Calculated properties

Calculations on anatase TiO2 co-doped with 1 La substituting for Ti and 1 interstitial Li per 16 formula units (most favorable arrangement found, P1 symmetry, no external stress) with DD-PBE0 on r2SCAN+rVV10 geometries (remark: not checked against measurements) yield a computed band gap of 3.53 eV.

Calculations on the reaction [TiO(C6H4O2)(OH)2]²⁻ + C6H6O2 ⇌ [Ti(C6H4O2)2(OH)2]²⁻ + H2O in aqueous solution (ligand, in any protonation state: catecholate) with ωB97M-V/SMD//B3LYP-D4 with 12 explicit outer waters (remark: not checked against measurements, and ωB97M-V/SMD's mean absolute error on binding constants is 2.5 log units) yield a log10 of the equilibrium constant at 25 °C of 10.8 and a standard Gibbs energy of reaction at 25 °C of -61.6 kJ/mol.

With LAK on r2SCAN geometries, we obtain for a-In-Zn-O (cation ratio In:Zn = 2:1) (pristine) (remark: such values missed their lab check; a learned potential made the glass) a mean size of the quadrupole coupling C_Q of ⁶⁷Zn (highest of 8 quenched samples) of 23.4 MHz and a scatter (1σ) of the mean size of the quadrupole coupling C_Q of ⁶⁷Zn (over 8 quenched samples) of 1.3 MHz.

Calculations on a Sb–N defect pair (Sb_Sn–N_O) in rutile tin dioxide (space group P4_2/mnm) (charge +1, spin 1/2, about Cs symmetry, nucleus: O with 1 Sb at 2.00 Å and 2 Sn at 2.12 Å, 2.85 Å from the atom with the most spin, mean of 2 alike) with HSE06 hybrid DFT yield a principal ¹⁷O hyperfine value (smallest in size) of 0.00 MHz, a principal ¹⁷O hyperfine value (middle in size) of 0.51 MHz, a principal ¹⁷O hyperfine value (largest in size) of -9.83 MHz and a core-polarization part of the isotropic ¹⁷O hyperfine coupling of 2.30 MHz.

With LAK on r2SCAN geometries, we obtain for a Ga atom (neighbours O at 1.82, 1.86 and 1.87 Å; H at 1.59 Å; nearest metal Zn at 3.11 Å; 1.59 Å from the defect) at interstitial H (charge -1; as H on metal; nearest metals Ga at 1.6 Å, Zn at 1.8 Å, Ga at 2.8 Å, Ga at 2.9 Å and In at 3.1 Å) in amorphous phase of In-Ga-Zn-O with 1:4:1 cation stoichiometry (remark: such values missed their lab check; a learned potential made the glass; usually not the lowest form at this charge; includes a lasting rearrangement of the glass) a quadrupole coupling C_Q of ⁷¹Ga of -12.5 MHz and a field-gradient asymmetry η of 0.47.

Calculations on an O atom (bonded to 1 In, 2 Ga and 1 Zn; 3.03 Å from the defect) at interstitial H (charge +1; as a hydroxyl; nearest metals Zn at 2.4 Å, Ga at 2.4 Å, In at 2.6 Å, In at 2.6 Å and In at 2.7 Å) in amorphous phase of In-Ga-Zn-O with 1:2:1 cation stoichiometry with r2SCAN meta-GGA (remark: not checked against measurements; a learned potential made the glass; without the cell's charged background, about 0.2 eV higher per unit of positive charge; with the core hole its sign may differ) yield an initial-state O 1s binding-energy shift (relative to its element's mean in the defect-free film) of 0.90 eV and an initial-state O 1s binding-energy shift (relative to the same atom without the defect) of 0.29 eV.

With r2SCAN+rVV10, we obtain for one He atom in vitreous La2O3 (guest stationary in the most stable position of one cell, its centre 2.68 Å from the nearest atom of the empty glass, nearest guest–host pair He–O at 2.75 Å) (remark: a learned potential made the glass) a harmonic wavenumber of the guest with the glass held still (highest mode) of 260 cm-1, a harmonic wavenumber of the guest with the glass held still (2nd highest mode) of 190 cm-1 and a harmonic wavenumber of the guest with the glass held still (3rd highest mode) of 140 cm-1.

Calculations on Br migration by the interstitial mechanism in Ta2N (space group P-31m) (in the fastest direction, within the (001) plane, under 1 bar each of HBr and H2, as if the solution stayed dilute and no compound formed) with r2SCAN + harmonic transition-state theory (remark: not checked against measurements; the lowest interstitial has a host atom off its site, which may take a high barrier to reach; in the undisturbed crystal it would dissolve less, bind to vacancies more strongly and perhaps move faster; the small cell strains the interstitial, raising its energy; the small cell strains the saddle, raising its energy; reaching this path from the most stable site may cost more) yield a log10 of the permeability in atoms/(m s) (100 °C) of -103.3, a log10 of the permeability in atoms/(m s) (400 °C) of -50.2 and a log10 of the permeability in atoms/(m s) (800 °C) of -25.5.

Calculations on a C atom (bonded to 2 H, O and C) of intact adsorbed EtOH on fluorinated monoclinic HfO2(001), with 7.6 bridging F per nm² (coverage 0.95 per nm²) with r2SCAN+rVV10 (remark: one of several forms of this termination; the surface is metastable, as it has a lower form) yield a bond length C-H of 1.09 Å, a bond length C-O of 1.45 Å, a bond length C-C of 1.51 Å and a height above the adsorbate-free surface's top heavy atom of 1.8 Å.

Calculations on gaseous NCl3 (name: nitrogen trichloride) with G0W0@ωB97X-D3(BJ)//ωB97X-D3(BJ) (remark: not checked against measurements) yield a binding energy of occupied level 7 (counted from the highest, with levels of like energy grouped) of 22.3 eV, a binding energy of occupied level 8 (counted from the highest, with levels of like energy grouped) of 26.5 eV and a binding energy of occupied level 9 (counted from the highest, with levels of like energy grouped) of 31.4 eV.

With DFT-LDA, we obtain for ZrO2 + 3.12 at.% Zn (cation basis), orthorhombic Pbca, antipolar, with 1.56% of O sites empty to balance the dopant charge (-2% biaxial strain relative to the polar phase's (111) plane, lowest-energy orientation for this phase, one Zr31ZnO63 SQS cell) (remark: not checked against measurements) a shortest edge of the pseudocubic cell of 4.961 Å, a middle edge of the pseudocubic cell of 5.011 Å and a longest edge of the pseudocubic cell of 5.168 Å.

Calculations on HCl attack on an AlCl2(H2O)-OAl(OH)2(H2O) cluster representing Al2O3 with Al–O bond rupture in aqueous medium (3 more waters included explicitly, 1 mol dm⁻³ etchant with its components already associated, metal first takes up the new ligand) with LC-ωPBE-D3(BJ)/SMD//B3LYP-D4 (remark: this method missed its lab check; the metal has fewer neighbors than in many solids, so may react far more easily than its film; the metal may hold too few waters; ωB97M-V's barriers on metals are below measured ones; forms with a further bridge, which can be much lower, were left out) yield a Gibbs energy barrier at 25 °C (largest rise from the reactants or any minimum reached first) of 62.7 kJ/mol and a log10 of the Eyring rate per bond in s⁻¹ (25 °C, 1 mol/L of preassociated etchant) of 1.8.